Task: estimate the DFT-HSE06 result for iron [P6/mmm].
Answer: calculated band-gap energy 0.00 eV
Experimentally, Fe (phase not stated) has a band gap of 0 eV (a metal, no gap).

Q: What does DFT-r2SCAN give for a (100) surface slab of Ca2MgPt2 (slab thickness of about 9 Å)?
A: The calculated band-gap energy is 0.00 eV.

Q: What does N12 give for VIr2Te3Se3 [Cm]?
A: The calculated band-gap energy is 0.00 eV.

Task: estimate the DFT-HSE06 result for a (010) slab of Ag2CdSiSSe3 [Cm] (d_slab = 8.2 Å).
Answer: calculated band-gap energy 2.12 eV

Q: What does DFT-HSE06 give for a (001) slab of CsLiPbSe2 [C2/m] (d_slab = 9.8 Å)?
A: The calculated band-gap energy is 2.13 eV.

Q: What does HSEsol give for a sheet of ReSTe [P-1] (3 layers)?
A: The calculated band-gap energy is 1.50 eV.

Q: What does DFT-PBEsol give for ScPdAu4 [C2/m]?
A: The calculated band-gap energy is 0.00 eV.

Task: estimate the DFT-HSE06 result for a (001) slab of TaPt [Pmma] (d_slab = 5.0 Å).
Answer: calculated band-gap energy 0.00 eV
Experimentally, bulk TaPt (phase not stated) has a band gap of 0 eV (a metal, no gap).

Q: What does PBEsol+DMFT give for ScVSb [Pnma]?
A: The calculated band-gap energy is 0.00 eV.

Task: estimate the DFT-PBEsol result for the (11-20) surface of MgRh3In2 [P-3m1] (8.9 Å film).
Answer: calculated band-gap energy 0.00 eV

Task: estimate the vdW-DF-cx result for a (001) slab of Au3Cu2 [C2/m] (d_slab = 13.4 Å).
Answer: calculated band-gap energy 0.00 eV

Q: What does DFT-HSE06 give for a (100) slab of Mg7In2Ga2 [C2/m] (d_slab = 6.8 Å)?
A: The calculated band-gap energy is 0.00 eV.

Q: What does DFT-r2SCAN give for a (100) slab of Sc4GeS3 [I4/mmm] (d_slab = 13.1 Å)?
A: The calculated band-gap energy is 0.00 eV.

Q: What does HISS+SOC give for a (11-20) slab of MgHg3S3Se [R3m] (d_slab = 10.4 Å)?
A: The calculated band-gap energy is 1.91 eV.

Task: estimate the WC result for Sc3CuZnCd2Si2 [Amm2].
Answer: calculated band-gap energy 0.00 eV

Q: What does PBEsol+D3 give for MgCdZnSe3 [Imm2]?
A: The calculated band-gap energy is 1.15 eV.

Q: What does HSE03 give for a (11-20) slab of ordered Cd0.5Hg0.5Te [P3m1] (d_slab = 6.9 Å)?
A: The calculated band-gap energy is 1.93 eV.

Q: What does r²SCAN+SOC give for BaRhCuSn2 [F222]?
A: The calculated band-gap energy is 0.00 eV.

Task: estimate the BEEF-vdW result for the (010) surface of Pt5NiGeSi2 [Amm2] (11.5 Å film).
Answer: calculated band-gap energy 0.00 eV

Q: What does HSE06+D3(BJ) give for a two-dimensional crystal of HfTaNb2S8 [C2/m] (2L)?
A: The calculated band-gap energy is 0.00 eV.

Q: What does DFT (LDA) give for a (010) slab of zinc selenide [Pmmn] (d_slab = 12.3 Å)?
A: The calculated band-gap energy is 1.49 eV.
When bulk ZnSe (phase not stated) is measured, the band gap is 2.8 eV (77 K).

Q: What does PBEsol+DMFT give for a (111) slab of L12 MnPd3 (d_slab = 11.1 Å)?
A: The calculated band-gap energy is 0.00 eV.

Task: estimate the DFT-HSE06 result for InGa3PAs3 [P1].
Answer: calculated band-gap energy 0.99 eV

Q: What does DFT (LDA) give for In2AlSb3 [Cmc2_1]?
A: The calculated band-gap energy is 0.00 eV.

Task: estimate the HISS result for Y7Pd2S2 [Imm2].
Answer: calculated band-gap energy 0.00 eV

Q: What does DFT-HSE06 give for the (100) surface of Ba2Cu4Zn5 [C2/m] (5.1 Å film)?
A: The calculated band-gap energy is 0.00 eV.

Task: estimate the WC result for Li2CaGe [Fm-3m].
Answer: calculated band-gap energy 0.00 eV

Q: What does HSE06+D3 give for Te2BiAsCl2 [Cm]?
A: The calculated band-gap energy is 1.51 eV.

Q: What does HSE12s+SOC give for a (110) slab of V2MoPd [P4/mmm] (d_slab = 8.7 Å)?
A: The calculated band-gap energy is 0.00 eV.

Task: estimate the DFT-HSE06 result for NiCu2Zn3 [P-3m1].
Answer: calculated band-gap energy 0.00 eV

Task: estimate the HISS+SOC result for the (100) surface of BaAuNiSn2 [P4/nmm] (9.4 Å film).
Answer: calculated band-gap energy 0.00 eV

Q: What does DFT-HSE06 give for the (10-10) surface of Mn3Ga [P63/mmc] (13.2 Å film) (remark: not the ground state)?
A: The calculated band-gap energy is 0.00 eV.
When bulk Mn3Ga (tetragonal DO22, I4/mmm) is measured, the band gap is 0 eV (a metal, no gap).